First-principles data

r²SCAN+rVV10 run on triclinic C12H16MoO7P in P-1, triclinic finished: H–C nearest-neighbor distance = 1.08 angstrom, C–O nearest-neighbor distance = 1.17 angstrom, smallest carbon–carbon separation d_min = 1.42 angstrom, P–O nearest-neighbor distance = 1.60 angstrom, Mo–C nearest-neighbor distance = 1.94 angstrom
r²SCAN run on orthorhombic MgTaB4 in Immm, orthorhombic finished: smallest boron–boron separation d_min = 1.76 angstrom, Mg–B nearest-neighbor distance = 2.44 angstrom, Ta–B nearest-neighbor distance = 2.45 angstrom
r²SCAN+rVV10 run on CsAuTe3 in C2/c finished: Au–Te nearest-neighbor distance = 2.61 angstrom, smallest tellurium–tellurium separation d_min = 2.82 angstrom, Cs–Au nearest-neighbor distance = 3.55 angstrom
r²SCAN run on triclinic TaPd7Pt4 in P-1, triclinic finished: Ta–Pt nearest-neighbor distance = 2.71 angstrom, smallest platinum–platinum separation d_min = 2.73 angstrom, Pd–Pt nearest-neighbor distance = 2.74 angstrom, smallest palladium–palladium separation d_min = 2.75 angstrom
r²SCAN run on monoclinic Cs2Cu3HgF12 in C2/m, monoclinic finished: Cu–F nearest-neighbor distance = 1.87 angstrom, Hg–F nearest-neighbor distance = 2.30 angstrom, Cs–F nearest-neighbor distance = 2.99 angstrom
r²SCAN+rVV10 run on orthorhombic Sr6AsS4 in Cmcm, orthorhombic finished: Sr–S nearest-neighbor distance = 2.94 angstrom, Sr–As nearest-neighbor distance = 3.13 angstrom
r²SCAN run on hexagonal KNbSe2 in P6_3/mmc, hexagonal finished: Nb–Se nearest-neighbor distance = 2.64 angstrom, K–Se nearest-neighbor distance = 3.21 angstrom
r²SCAN run on orthorhombic Sr3ZnAl4O10 in Pca2_1, orthorhombic finished: Al–O nearest-neighbor distance = 1.72 angstrom, Zn–O nearest-neighbor distance = 1.91 angstrom, Sr–O nearest-neighbor distance = 2.42 angstrom
r²SCAN run on tetragonal Mg4PtZn3 in P4/mmm, tetragonal finished: Mg–Pt nearest-neighbor distance = 2.72 angstrom, Mg–Zn nearest-neighbor distance = 2.81 angstrom
r²SCAN run on tetragonal Y2Rh5AgB2 in P4/mbm, tetragonal finished: Rh–B nearest-neighbor distance = 2.21 angstrom, Y–B nearest-neighbor distance = 2.71 angstrom, Rh–Ag nearest-neighbor distance = 2.78 angstrom
r²SCAN+rVV10 run on cubic Fr2NaTmCl6 in Fm-3m, cubic finished: Tm–Cl nearest-neighbor distance = 2.58 angstrom, Na–Cl nearest-neighbor distance = 2.74 angstrom, Fr–Cl nearest-neighbor distance = 3.76 angstrom
r²SCAN run on Ag2GeF6 in P21/c finished: Ge–F nearest-neighbor distance = 1.80 angstrom, Ag–F nearest-neighbor distance = 2.49 angstrom
r²SCAN+rVV10 run on monoclinic AgNb2Te4 in Pm, monoclinic finished: Ag–Te nearest-neighbor distance = 2.70 angstrom, Nb–Te nearest-neighbor distance = 2.76 angstrom
r²SCAN+rVV10 run on hexagonal CaPb2P2 in P6_3/mmc, hexagonal finished: Pb–P nearest-neighbor distance = 2.75 angstrom, Ca–P nearest-neighbor distance = 2.92 angstrom
r²SCAN run on orthorhombic LaAc3N4 in Cmmm, orthorhombic finished: La–N nearest-neighbor distance = 2.70 angstrom, Ac–N nearest-neighbor distance = 2.74 angstrom
r²SCAN+rVV10 run on monoclinic PaIBr3 in C2/m, monoclinic finished: Pa–Br nearest-neighbor distance = 2.70 angstrom, Pa–I nearest-neighbor distance = 3.10 angstrom
r²SCAN+rVV10 run on CeBiCl6 in C2/m finished: Bi–Cl nearest-neighbor distance = 2.70 angstrom, Ce–Cl nearest-neighbor distance = 2.74 angstrom
r²SCAN run on tetragonal Ti3RuPd4 in P4/mmm, tetragonal finished: Ti–Pd nearest-neighbor distance = 2.61 angstrom, Ti–Ru nearest-neighbor distance = 2.72 angstrom
r²SCAN+U run on monoclinic RbMnPO4 in P2_1, monoclinic finished: P–O nearest-neighbor distance = 1.53 angstrom, Mn–O nearest-neighbor distance = 2.03 angstrom, Rb–O nearest-neighbor distance = 2.76 angstrom
r²SCAN+rVV10 run on antiperovskite Pr3InN finished: Pr–N nearest-neighbor distance = 2.53 angstrom, Pr–In nearest-neighbor distance = 3.58 angstrom
r²SCAN run on hexagonal BiAuO2 in P6_3/mmc, hexagonal finished: Au–O nearest-neighbor distance = 2.01 angstrom, Bi–O nearest-neighbor distance = 2.39 angstrom
r²SCAN+rVV10 run on Cs3K2NaI6 in C2/m finished: Na–I nearest-neighbor distance = 3.33 angstrom, K–I nearest-neighbor distance = 3.50 angstrom, Cs–I nearest-neighbor distance = 3.76 angstrom
r²SCAN run on M23C6-type Mo2Cr21C6 finished: Cr–C nearest-neighbor distance = 2.12 angstrom, smallest chromium–chromium separation d_min = 2.41 angstrom, Mo–Cr nearest-neighbor distance = 2.48 angstrom
r²SCAN run on tetragonal Pd12SnSb3 in P4/mmm, tetragonal finished: smallest palladium–palladium separation d_min = 2.83 angstrom, Pd–Sb nearest-neighbor distance = 2.83 angstrom, Pd–Sn nearest-neighbor distance = 2.83 angstrom